HSE06 on r2SCAN+rVV10 geometries gives the 180° domain wall on (010) in polar orthorhombic (Pca21) Zr0.964Si0.036O2 (with the tetragonal pattern reversed and the polar layers in register, which is locally Pbca, one random arrangement of 168 sites) (remark: not checked against measurements; a lower form on the path isn't counted) a domain wall energy per unit area of 31 mJ/m². r2SCAN+rVV10 gives a 180° ferroelectric domain wall lying in the (11-20) plane of wurtzite Al0.750Sc0.125B0.125N (armchair-type inversion domain boundary, one disorder realization with 240 sites) (remark: not checked against measurements) a domain wall energy per unit area of 199 mJ/m² and an average Peierls-type barrier for one-step motion of a flat domain wall of 170 mJ/m². DFT-r2SCAN predicts that the (011)-oriented head-to-tail 90° domain wall in the Pca21 phase of ZrO2 (a twin that exchanges b and c, by the operation (a,c,-b)) (remark: not checked against measurements) has a domain wall energy per unit area of 524.2 mJ/m², a barrier to translate the whole wall by one step with each O remaining in its original cation tetrahedron of 95.2 mJ/m² and a polarization change across the domain wall, O staying in its cation tetrahedron of 73.1 μC cm⁻². LDA on r2SCAN+rVV10 geometries gives a 180° ferroelectric domain wall lying in the (31-40) plane of wurtzite BeO (IDB* structure, kink-kink separation 3.5 cells, kink-mediated wall motion using the existing kinks) (remark: not checked against measurements) a domain wall energy per unit area of 275.7 mJ/m² and a domain-wall sideways-motion barrier per unit area (entire wall advancing one step) of 148.1 mJ/m². LDA on r2SCAN+rVV10 geometries predicts that a 180° ferroelectric domain wall lying in the (21-30) plane of wurtzite Ga0.815Sc0.185N (array of kinks spaced 2.5 cells apart on an IDB*, wall moves as the kinks move, one random distribution of the atoms over 216 sites) (remark: not checked against measurements) has a domain wall energy per unit area of 291 mJ/m². LDA on r2SCAN+rVV10 geometries predicts that a 180° ferroelectric domain wall lying in the (31-40) plane of wurtzite BN (at +4% biaxial strain transverse to the polar axis, IDB* domain wall, kink-to-kink distance 3½ cells, step carried by the kinks already present) (remark: not checked against measurements) has a domain wall energy per unit area of 795 mJ/m² and a domain-wall sideways-motion barrier per unit area (entire wall advancing one step) of 442.0 mJ/m². LDA on r2SCAN+rVV10 geometries predicts that the 180° domain wall on (100) in polar orthorhombic (Pca21) Hf0.5Zr0.5O2 (with the tetragonal pattern kept and the polar layers in register, cations ordered in planes that alternate along c) (remark: not checked against measurements; the cell's two walls differ) has a domain wall energy per unit area of 243.2 mJ/m² and a barrier to translate the whole wall by one step with each O remaining in its original cation tetrahedron of 106.3 mJ/m². r2SCAN+rVV10 predicts that a 180° ferroelectric domain wall lying in the (11-20) plane of wurtzite Ga0.683Sc0.317N (armchair-type inversion domain boundary, one disorder realization with 240 sites) (remark: not checked against measurements) has a domain wall energy per unit area of 277 mJ/m² and an average Peierls-type barrier for one-step motion of a flat domain wall of 180 mJ/m².